Calculated properties

Crystal & Symmetry & Case & experiment & Theory & Remark & Result \\
\hline
Zn$_2$Fe$_3$CrO$_8$ & R$\bar{3}$m & - & - & r2SCAN+U & - & calculated density 5.33 g/cc; ΔE vs. competing phases 0 meV/atom \\
ScAg$_4$ & I4/m & - & - & DFT-r2SCAN & - & calculated density 8.92 g/cc; ΔE vs. competing phases -11 meV/atom; cohesion energy 3.28 eV atom⁻¹; N(E$_F$) 0.36 per eV per atom \\
Sc$_4$BiS$_2$ & Cmcm & - & - & r2SCAN+rVV10 & - & elongation of the equilibrium crystal shape 1.23; flatness of the crystal's equilibrium form 1.012; largest {hkl} Wulff area fraction 52 %; area-weighted mean surface energy from the Wulff construction 1.05 J/m²; ΔE$_f$ (5 nm particle) -1.338 eV atom⁻¹; Wulff crystal sphericity 0.90 \\
Na3GdI2Br4 & C2 & - & - & DFT-r2SCAN & - & B$_0$ 12 GPa \\
Pt$_3$CuAl(0 0 1) surface & Cmcm & - & - & DFT-r2SCAN & - & work function 5.12 eV \\
ScHf$_3$Zr$_2$ & P$\bar{6}$2m & - & - & DFT-r2SCAN & - & ΔH$_f$ 0.00 eV atom⁻¹ \\
samarium vanadate & I4$_1$/amd & - & - & DFT-HSE06 & 4f levels left out & calculated direct gap E$_g$^dir 4.51 eV \\
AgSbTe & C2/m & - & - & DFT-r2SCAN & - & atomic volume 29.6 Å3/atom \\
zinc-blende CdTe & F-43m & no spin & CdTe (F-43m): formation enthalpy = -92.5 kJ/mol (single crystal, 298 K) & r2SCAN+rVV10 & - & ΔH$_f$ -0.52 eV atom⁻¹ \\
tin diselenide(1 1 0) surface & I$\bar{4}$2d & atoms: as cut & SnSe2 (P-3m1): electron affinity = 5.18 eV (n-type) & r2SCAN+rVV10 & - & VBM depth below vacuum (semi-local functional) 6.08 eV; semi-local DFT electron affinity (EA) 4.58 eV \\
Li$_2$CuP & P6$_3$/mmc & - & - & DFT-r2SCAN & - & calculated density 3.37 g/cc; ΔE vs. competing phases -56 meV/atom; cohesion energy 3.24 eV atom⁻¹; N(E$_F$) 0.09 per eV per atom \\
Heusler Ni$_2$HfAl & - & - & - & DFT-r2SCAN & - & calculated density 9.72 g/cc; ΔE vs. competing phases 17 meV/atom; cohesion energy 5.45 eV atom⁻¹; N(E$_F$) 0.67 per eV per atom \\